## monoclinic MnAu3Ga (P21/m), spins ferromagnetic
PBEsol results
electronic DOS in a window of about ±0.2 eV centered on the Fermi energy: 0.309 states/eV per atom
spin polarisation near the Fermi level: -3.98 %
largest atomic spin magnetic moment: 3.886 μ_B